Calculated properties

According to HSE06@PBE, a (11-20)-oriented surface of w-BN (No. 186) (5.1-Å-thick slab) has an ionization potential of 7.47 eV.
At the DFT (PBEsol) level, a (11-20)-oriented surface of AsP (No. 160) (21.8-Å-thick slab) shows an ionization potential of 4.79 eV.
According to rSCAN, a (110)-oriented surface of rock-salt PbSe (No. 225) (4.4-Å-thick slab) has an ionization potential of 5.06 eV.
At the r2SCAN+D3(BJ) level, a sheet of In6Se5S (Cm) (1 layer) shows an ionization potential of 6.31 eV.